Within LAK on r2SCAN geometries, an O atom (bonded to 3 Ga at 1.83 to 1.87 Å) in non-crystalline Ga2O3 (melt-quench model no. 5, without defects) (remark: such values missed their lab check; a learned potential made the glass) is found to have a quadrupole coupling C_Q of ¹⁷O of 6.04 MHz.
the gas-phase abstraction Co(EtCp)2 + OH → Co(cyclo[C(CHCH3)CHCHCHCH])(EtCp) + H2O was studied in transition-state theory with Eckart tunneling on r2SCAN-D4//ωB97X-D3(BJ) (remark: not checked against measurements; overstated, as the saddle lies below the reactants), where its log10 of the rate constant in cm³ molecule⁻¹ s⁻¹ (100 °C, high-pressure limit) equals -9.3, its log10 of the rate constant in cm³ molecule⁻¹ s⁻¹ (200 °C, high-pressure limit) equals -9.2, its log10 of the rate constant in cm³ molecule⁻¹ s⁻¹ (300 °C, high-pressure limit) equals -9.2 and its log10 of the rate constant in cm³ molecule⁻¹ s⁻¹ (400 °C, high-pressure limit) equals -9.1.